DFT results

At the r2SCAN+rVV10 on r2SCAN geometries level, an extra Mo atom in porous organosilicate glass (SiCOH) with two methyl groups to three Si (charge +1, Fermi level at mid-gap, mean over cells' lowest sites) (remark: not checked against measurements; the glass is a bond-switching model) shows an E_sol (ref. bulk Mo) of 4.44 eV and a solution energy with a gas-phase Mo atom as reference of -1.55 eV. At the r2SCAN+rVV10 on rescaled r2SCAN geometries level, the S interstitial in NiAl (Pm3̄m, no. 221) (preferred site, S from H₂S with H₂ evolution) (remark: not checked against measurements) shows a dissolution energy neglecting zero-point vibrations of 4.32 eV and a dissolution energy with r2SCAN zero-point correction of 4.25 eV. At the DD-PBE0 on r2SCAN geometries level, an added Mg atom in hydrogenated amorphous silicon carbide with 42% H (SiC:H) (net charge 0, mean of per-cell minimum-energy sites) (remark: not checked against measurements; the glass is a bond-switching model) shows a solution energy with a gas-phase Mg atom as reference of -0.41 eV. According to r2SCAN+rVV10, one N2 molecule in hydrogenated amorphous silicon nitride (SiN:H) with 20% H (modelled as Si44N62H26) (at one cell's lowest site, centred 2.1 Å from the nearest atom of the undisturbed glass, closest contact N to H 1.99 Å) (remark: not checked against measurements; the glass is a bond-switching model; for the intact gas, which may also react with the glass) has a solution energy E_sol (gas-phase reference, negative = bound) of 0.30 eV and a ZPE term in the dissolution energy of 0.05 eV. According to PBEsol on rescaled r2SCAN geometries, one C atom captured by the Al monovacancy in OsAl (Pm3̄m, no. 221) (C with 4 Os and 1 Al neighbors, incl. vacancy formation, μ_C from CH₄ with H₂ released, μ_Al from pure Al) (remark: not checked against measurements) has a dissolution energy neglecting zero-point vibrations of 5.19 eV and a dissolution energy with r2SCAN zero-point correction of 4.64 eV. According to optB86b-vdW on r2SCAN geometries, the Co interstitial in TaSi₂ (P6₂22, no. 180) (remark: not checked against measurements) has a dissolution energy of Co, referenced to bulk Co of 1.02 eV. According to r2SCAN, the Cu interstitial in Ti₂AlN (P6₃/mmc, no. 194) (remark: not checked against measurements) has a dissolution energy of Cu, referenced to bulk Cu of 1.11 eV. At the PBEsol on r2SCAN geometries level, the Ga interstitial in TiSi₂ (Fddd, no. 70) (remark: not checked against measurements; it pushes an atom of Si off its site) shows a dissolution energy of Ga, referenced to bulk Ga of 2.88 eV. According to PBEsol on r2SCAN geometries, Ni on Zr's site in Zr (P63/mmc) (remark: not checked against measurements) has a dissolution energy of Ni, referenced to bulk Ni of 0.49 eV. According to r2SCAN, an extra Cu atom in OSG (SiCOH) with a CH3:Si ratio of 1:3 (net charge 0, mean of per-cell minimum-energy sites) (remark: not checked against measurements; the glass is a bond-switching model) has an E_sol (ref. bulk Cu) of 3.48 eV and a solution energy with a gas-phase Cu atom as reference of -0.42 eV. At the RPBE on r2SCAN geometries level, Zr incorporated on the Cu sublattice in CuAl₂ (I4/mcm, no. 140) (remark: not checked against measurements) shows a solution energy of Zr relative to bulk Zr and bulk Cu of 1.48 eV. At the PBEsol on rescaled r2SCAN geometries level, one B atom captured by the C monovacancy in TaC (Fm3̄m, no. 225) (B neighboring 6 Ta, incl. C vacancy formation, μ_B from B₂H₆ with H₂ as product, μ_C from pure C) (remark: not checked against measurements) shows a dissolution energy neglecting zero-point vibrations of 0.05 eV and a dissolution energy with r2SCAN zero-point correction of -0.26 eV. According to PBE0-D3(BJ) on r2SCAN+rVV10 geometries, one triplet O2 molecule in H-free amorphous silicon oxycarbide with 9 at.% C (Si₄₂C₁₀O₆₄ model) (most stable site in a single supercell, center 3.08 Å from the nearest unperturbed host atom, shortest guest–host distance d(O–O) = 3.02 Å) (remark: not checked against measurements; the glass is a bond-switching model; the search can miss sites where the gas takes an electron or reacts) has a solution energy E_sol (gas-phase reference, negative = bound) of -0.21 eV. At the optB86b-vdW on r2SCAN geometries level, Co incorporated on the Si sublattice in NiSi (Pnma, no. 62) (Δμi ≤ 0 and vacancy E_f ≥ 0 as the only bounds on the rich limits, no limits from other compounds) (remark: not checked against measurements) shows a Co impurity formation energy in the Ni-rich limit, referenced to bulk Co of 0.83 eV and a Co impurity formation energy in the Si-rich limit, referenced to bulk Co of 1.81 eV. According to rev-vdW-DF2 on r2SCAN+rVV10 geometries, one H2O molecule in a-SiO₂ (normal density, bond-switching model) (guest in the most stable position of one cell, its centre 2.11 Å from the nearest atom of the empty glass, nearest guest–host pair H–O at 1.83 Å) (remark: not checked against measurements; the glass is a bond-switching model) has a solution energy E_sol (gas-phase reference, negative = bound) of -0.49 eV. At the r2SCAN+rVV10 level, one He atom in amorphous phase of HfSiO₄ (guest in the most stable position of one cell, its centre 2.7 Å from the nearest atom of the empty glass, nearest guest–host pair He–O at 2.72 Å) (remark: not checked against measurements; a learned potential made the glass) shows a solution energy E_sol (gas-phase reference, negative = bound) of -0.03 eV and a ZPE term in the dissolution energy of 0.02 eV. According to r2SCAN+rVV10, one HCl molecule in hydrogenated amorphous silicon carbon nitride (SiCN:H) with 39 at.% H (model composition Si₃₆N₂₂C₂₈H₅₄) (most stable site in a single supercell, center 2.79 Å from the nearest unperturbed host atom, shortest guest–host distance d(H–H) = 1.54 Å) (remark: not checked against measurements; the glass is a bond-switching model; for the intact gas, which may also react with the glass) has a solution energy E_sol (gas-phase reference, negative = bound) of -0.47 eV and a ZPE term in the dissolution energy of 0.04 eV. According to r2SCAN+rVV10 on r2SCAN geometries, an extra K atom in amorphous SiOₓ with x = 1.5 (charge state q = +1, electron chemical potential at midgap, average over the cells' most stable sites) (remark: not checked against measurements; the glass is a bond-switching model) has an E_sol (ref. bulk K) of -1.81 eV and a solution energy with a gas-phase K atom as reference of -2.73 eV. At the r2SCAN+rVV10 level, one HF molecule in fluorinated silica glass (SiOF) at 7 at.% F (simulated as Si₃₆F₈O₆₈) (guest in the most stable position of one cell, its centre 2.51 Å from the nearest atom of the empty glass, nearest guest–host pair H–F at 1.76 Å) (remark: not checked against measurements; the glass is a bond-switching model) shows a solution energy E_sol (gas-phase reference, negative = bound) of -0.48 eV and a ZPE term in the dissolution energy of 0.07 eV. According to PBEsol on r2SCAN geometries, the Cu interstitial in TiAlN₂ (I4₁/amd, no. 141) (chemically ordered alloy) (remark: not checked against measurements) has a dissolution energy of Cu, referenced to bulk Cu of 7.56 eV. At the PBE0-D3(BJ) on r2SCAN+rVV10 geometries level, one triplet O2 molecule in porous organosilicate glass (SiCOH) with a CH3:Si ratio of 2:3 (Si₂₇C₁₈O₄₅H₅₄ model) (guest in the most stable position of one cell, its centre 2.6 Å from the nearest atom of the empty glass, nearest guest–host pair O–H at 2.58 Å) (remark: not checked against measurements; the glass is a bond-switching model; the search can miss sites where the gas takes an electron or reacts) shows a solution energy E_sol (gas-phase reference, negative = bound) of -0.14 eV. At the PBEsol on rescaled r2SCAN geometries level, the O interstitial in W (Pm3̄n, no. 223) (preferred site, O with 5 W nearest neighbors, H₂O as O source and H₂ as by-product) (remark: the same calculation in r2SCAN missed its lab check on heats of solution) shows a dissolution energy neglecting zero-point vibrations of 2.04 eV and a dissolution energy with r2SCAN zero-point correction of 1.85 eV. At the r2SCAN+rVV10 level, one Kr atom in SiBCN glass (H atomic fraction 8%, model stoichiometry Si₂₈B₂₄N₅₄C₈H₁₀) (guest in the most stable position of one cell, its centre 2.92 Å from the nearest atom of the empty glass, nearest guest–host pair Kr–H at 2.93 Å) (remark: not checked against measurements; the glass is a bond-switching model) shows a solution energy E_sol (gas-phase reference, negative = bound) of -0.41 eV and a ZPE term in the dissolution energy of 0.00 eV. According to r2SCAN on r2SCAN+rVV10 geometries, one CO2 molecule in amorphous phase of Si₄O₅N₂ (guest in the most stable position of one cell, its centre 2.72 Å from the nearest atom of the empty glass, nearest guest–host pair C–O at 2.74 Å) (remark: not checked against measurements; a learned potential made the glass; for the intact gas, which may also react with the glass) has a solution energy E_sol (gas-phase reference, negative = bound) of -0.15 eV. At the RPBE on r2SCAN geometries level, Al on Ru's site in RuTi (Pm-3m) (remark: not checked against measurements) shows a solution energy of Al relative to bulk Al and bulk Ru of 0.91 eV. According to PBEsol on r2SCAN geometries, W on Mo's site in MoN (Pnma) (remark: not checked against measurements; the perfect host can distort, which makes this less sure) has a solution energy of W relative to bulk W and bulk Mo of 0.37 eV. At the PBEsol on r2SCAN geometries level, Tl interstitial in hydrogenated amorphous silicon carbonitride (a-SiCN:H, 39 at.% H) (charge state q = +3, electron chemical potential at midgap, average over the cells' most stable sites) (remark: not checked against measurements; the glass is a bond-switching model) shows an E_sol (ref. bulk Tl) of 5.78 eV and a solution energy with a gas-phase Tl atom as reference of 3.40 eV. According to DD-PBE0 on r2SCAN geometries, an extra Mo atom in silicon-rich hydrogenated amorphous silicon nitride (SiN:H) with 13% H (charge +2, Fermi level at mid-gap, mean over cells' lowest sites) (remark: not checked against measurements; the glass is a bond-switching model) has a solution energy with a gas-phase Mo atom as reference of -1.80 eV. At the r2SCAN level, Ta incorporated on the Mo sublattice in MoSi₂ (I4/mmm, no. 139) (Δμi ≤ 0 and vacancy E_f ≥ 0 as the only bounds on the rich limits, no limits from other compounds) (remark: not checked against measurements; may not be converged with the cell's size) shows a Ta impurity formation energy in the Mo-rich limit, referenced to bulk Ta of 0.40 eV and a Ta impurity formation energy in the Si-rich limit, referenced to bulk Ta of -1.01 eV. According to r2SCAN, Mo on Al's site in RuAl (Pm-3m) (remark: not checked against measurements) has a solution energy of Mo relative to bulk Mo and bulk Al of 0.57 eV. According to RPBE on rescaled r2SCAN geometries, Cl trapped at a vacancy of Al in Ru2Al3 (I4/mmm) (the lowest of the inequivalent Al sites, Cl next to 4 Ru and 5 Al, including the vacancy's formation, Cl taken from Cl2 gas, removed Al referred to the pure element) (remark: not checked against measurements) has a dissolution energy neglecting zero-point vibrations of 3.05 eV and a dissolution energy with r2SCAN zero-point correction of 3.09 eV. At the r2SCAN+rVV10 on rescaled r2SCAN geometries level, one F atom captured by the N monovacancy in ZrN (Fm3̄m, no. 225) (N vacancy creation plus F insertion beside 6 Zr, chemical potentials set by F₂ gas and pure nitrogen) (remark: not checked against measurements) shows a dissolution energy neglecting zero-point vibrations of 0.36 eV and a dissolution energy with r2SCAN zero-point correction of 0.37 eV.